DFT results

r²SCAN run on VRu2Rh8Ir (space group P4/mmm) finished: net magnetization = 0.00 μ_B/atom
r²SCAN run on RuRhIrZnGa2Ge2 (space group Pnn2) finished: D_calc = 10.37 g/cm³, decomposition energy (negative if stable) = 54 meV/atom, cohesive energy = 4.63 eV per atom, density of states at the Fermi level = 0.03 per eV per atom
r²SCAN run on YScNbN3 (space group P3m1) finished: shear modulus G = 158 GPa, E-modulus = 386 GPa
r2SCAN, harmonic run on Si7P8 (space group C2/m) finished: r2SCAN frequency of the lowest optical mode at Γ (negative values denote imaginary frequencies) = 28 cm-1, highest zone-centre mode frequency from r²SCAN, neglecting LO–TO splitting = 557 cm-1, min. cell-doubling phonon freq. (r2SCAN, imaginary as negative) = -3 cm-1, ω_max (r2SCAN) = 557 cm-1
G₀W₀@r2SCAN (with r2SCAN's spin-orbit coupling added) run on Mg2BeTeSe2 (space group P3m1) finished: computed smallest direct gap from G0W0 with spin-orbit coupling = 3.66 eV, computed G₀W₀+SOC gap difference Eg(direct) − Eg(fundamental) = 0.00 eV
r²SCAN run on Se2S (space group C2) finished: computed electronic band gap = 1.64 eV
r²SCAN run on NaB12 (space group I-42m) finished: shear modulus G = 118 GPa, E-modulus = 296 GPa
r²SCAN run on ZnAlP2N5 (space group Cm), temperature: 300, grain: 20 finished: κph ∥ c (300 K, BTE, r2SCAN) = 15.26 W/mK
r²SCAN run on Fe3Co3Ni2 (space group R-3m) finished: volume per atom = 11.2 Å³/atom
r²SCAN run on ZrMoC2 (space group P63/mmc) finished: enthalpy of formation = -0.53 eV per atom
HSE06 run on Y3Sn2SbTe8 (space group C2/m) finished: computed direct gap Eg^dir = 1.79 eV, computed band gap including spin-orbit coupling = 1.40 eV
r²SCAN run on W3Tc (space group Fm-3m) finished: bulk modulus B0 = 321 GPa